DFT results

* Al (aluminum) (space group No. 225), solute Bi atoms: r²SCAN (remark: this method missed its lab check on differences between solutes) activation energy for vacancy-mediated diffusion at equilibrium, referenced to the most stable site 1.03 eV
* Re (space group P63/mmc), dissolved Sc: RPBE on r²SCAN geometries (remark: the same calculation in r2SCAN missed its lab check on differences between solutes) activation energy for vacancy-mediated diffusion at equilibrium, referenced to the most stable site 4.19 eV
* Ag (space group Fm-3m), dissolved Rh: r²SCAN (remark: this method missed its lab check on differences between solutes) activation energy for vacancy-mediated diffusion at equilibrium, referenced to the most stable site 2.10 eV